tetragonal MgNiO2 (P4/mmm, No. 123); rev-vdW-DF2; average DOS within approximately ±0.4 eV of the Fermi level 0.451 states/eV per atom; spin polarisation near the Fermi level -8.27 %; largest local spin magnetic moment μ_spin 0.298 μ_B
tetragonal ZrFeSi (P4/nmm, No. 129); GGA-PBEsol; average DOS within approximately ±0.2 eV of the Fermi level 0.606 states/eV per atom; G_Hill 86.33 GPa; isotropic Young's modulus in the Voigt–Reuss–Hill (VRH) scheme 219.4 GPa; elastic stiffness c11 254.1 GPa; elastic stiffness c12 91.57 GPa; elastic stiffness c13 122.3 GPa
orthorhombic Ni3C (Pnma, No. 62); AM05 (remark: doubtful: it includes the strain energy of another functional's geometry); E_f 0.02 eV per atom; vs experiment: Ni3C (R-3c): formation enthalpy 9.2 kcal/mol (298 K)
Na2SeO4 (Cmcm), -0.75% uniaxial strain along [010]; GGA-PBEsol; electron effective mass 0.55 mₑ
Ba3ZrTiRuO9 (Amm2); r²SCAN; E_f -3.01 eV per atom
tetragonal MnPd6In (P4/mmm, No. 123); GGA-PBEsol; net magnetization 0.51 Bohr magnetons per atom
TiAlTa2O8 (P2); WC; net magnetization 0.08 Bohr magnetons per atom
monoclinic Mo3S4Se2 (Cm, No. 8), external pressure of 6 GPa; GFN1-xTB (tight binding); volume per atom 16.8 Å^3/atom
tetragonal ZrGaSn2 (I4/mmm, No. 139); vdW-DF2; theoretical band gap 0.00 eV
orthorhombic NaTlO (Pmmn, No. 59); HSE (remark: doubtful: it relaxed to a cell whose proportions differ from the given one's by over 8%); E_f -0.91 eV per atom
tetragonal Rh2CoGe (I4/mmm, No. 139), at the lattice parameters of Rh2CoSn; HSE; net magnetization 0.61 Bohr magnetons per atom
trigonal BaZn7O8 (P3m1, No. 156); LDA; theoretical minimum direct energy gap 1.048 eV